{"formula": "the reaction CCHCHCCHCC* → CHCCHCC* + CHC* on Mo(110)", "xc": "RPBE//rev-vdW-DF2", "transition-state energy relative to the adsorbed reactant [eV]": 1.09}
{"formula": "the reaction CH2C(CH)O* → CH2C(C)O* + H* on Ru(10-11)", "xc": "r²SCAN+rVV10//rev-vdW-DF2", "remark": "the same calculation in rev-vdW-DF2 missed its lab check", "transition-state energy relative to the adsorbed reactant [eV]": 0.34}